Calculated properties

According to r2SCAN on HSE06 geometries, C on O's site next to Si on Zr's site in monoclinic ZrO2 in P21/c (charge +1, spin 1/2, on the O site with 4 Zr at a mean 2.21 Å, about C1 symmetry, nucleus: Zr with 7 O at 2.02 to 2.41 Å, 3.39 Å from the atom with the most spin) (remark: this charge is never the stable one) has a quadrupolar coupling constant of ⁹¹Zr of -37.8 MHz and a ∫(ρ↑ − ρ↓) dV over the atom's Voronoi cell of 0.007 electrons.